We ran PBEsol ΔSCF on r²SCAN+rVV10 geometries on a surface Al atom (bonded to F and 3 N; 1.7 Å below the adsorbate-free surface's top heavy atom) beside intact adsorbed SiH4 on F-covered AlN(0001) (3 F per 4 topmost Al) (coverage 1.00 per nm²) (remark: its lab check passed, but had no case like this; the slab has an unscreened polarization field; the slab's own field lowers the top's lines by roughly 0.55 eV against the substrate's; its calibration, in a metal, may not carry over; a bond of the surface opens) and found that its Al 2p3/2 BE (vs. E_vac of the adsorbate-free surface, one-point calibration to experiment) is 79.56 eV.
When an Al atom (in AlCl2; bonded to 2 Cl, and to 3 Ta of the surface) of the adsorbed product of the step AlCl3 → AlCl2* + Cl* on adsorbate-free Ta(110) (coverage 0.81 per nm²) is calculated with PBEsol ΔSCF on r²SCAN+rVV10 geometries (remark: its lab check passed, but had no case like this; its calibration, in a metal, may not carry over; the product may have lower forms), the Al 2p3/2 core-level binding energy relative to EF (calibrated against one experimental peak) is 73.37 eV.
We ran r²SCAN ΔSCF on r²SCAN+rVV10 geometries on a surface Al atom (bonded to 3 Al, and to C and Zn of the adsorbate; 1.7 Å above the adsorbate-free surface's top heavy atom) beside the adsorbed product of the step ZnEt* → Zn* + Et* (earlier: ZnEt2 dissociates at its bond to Et) on adsorbate-free Al(111) (coverage 0.91 per nm²) (remark: its lab check passed, but had no case like this; the product may have lower forms) and found that its Al 2p3/2 core-level binding energy relative to EF (calibrated against one experimental peak) is 72.30 eV, its Al 2p3/2 relative binding energy (substrate line set to zero) is -0.35 eV, its initial-state contribution to the Al 2p3/2 core-level shift relative to the substrate peak is -0.37 eV and its relaxation contribution to the Al 2p3/2 chemical shift with respect to the substrate peak is 0.02 eV.
We ran r²SCAN ΔSCF on r²SCAN+rVV10 geometries on an Al atom (bonded to 2 C and Cl, and to O of the surface) of intact adsorbed AlEt2Cl on α-cristobalite SiO2 (101) with silanol number αOH = 4.9 nm⁻² (single silanols) (coverage 0.61 per nm²) (remark: its lab check passed, but had no case like this; its calibration, in a metal, may not carry over) and found that its Al 2p3/2 BE (vs. E_vac of the adsorbate-free surface, one-point calibration to experiment) is 78.98 eV.
We ran HSE06 ΔSCF on r²SCAN+rVV10 geometries on a surface Al atom (bonded to 5 O; 1.4 Å below the adsorbate-free surface's top heavy atom) beside intact adsorbed WOCl4 on hydroxyl-covered (0001) face of alpha-Al2O3 bearing 15.3 bridged OH groups per square nanometre (coverage 0.73 per nm²) (remark: its lab check passed, but had no case like this; its calibration, in a metal, may not carry over; a bond of the surface opens) and found that its Al 2p3/2 BE (vs. E_vac of the adsorbate-free surface, one-point calibration to experiment) is 77.91 eV.
We ran HSE06 ΔSCF on r²SCAN+rVV10 geometries on an Al atom (bonded to 2 C and Cl, and to N of the surface) of intact adsorbed AlMe2Cl on amorphous Si3N4 with surface densities of 4.3 F per nm² and 4.3 NH per nm² (coverage 0.86 per nm²) (remark: its lab check passed, but had no case like this; one small patch, and a learned potential made the glass; the surface is metastable, as it has a lower form; its calibration, in a metal, may not carry over) and found that its Al 2p3/2 BE (vs. E_vac of the adsorbate-free surface, one-point calibration to experiment) is 77.74 eV.
When an Al atom (bonded to 3 Cl, and to F of the surface) of intact adsorbed AlCl3 on amorphous HfO2 surface with F at an areal density of 6.7 atoms/nm² (coverage 0.84 per nm²) is calculated with HSE06 ΔSCF on r²SCAN+rVV10 geometries (remark: its lab check passed, but had no case like this; one small patch, and a learned potential made the glass; the surface is metastable, as it has a lower form; its calibration, in a metal, may not carry over), the Al 2p3/2 BE (vs. E_vac of the adsorbate-free surface, one-point calibration to experiment) is 81.79 eV.
When an Al atom (bonded to 3 C, and to O of the surface) of intact adsorbed AlMe3 on hydroxylated anatase TiO2(001), with 4.7 terminal OH per nm² (coverage 0.78 per nm²) is calculated with r²SCAN ΔSCF on r²SCAN+rVV10 geometries (remark: its lab check passed, but had no case like this; the real surface's full reconstruction is left out; its calibration, in a metal, may not carry over; at best metastable, as a reacted form is lower), the Al 2p3/2 BE (vs. E_vac of the adsorbate-free surface, one-point calibration to experiment) is 77.38 eV.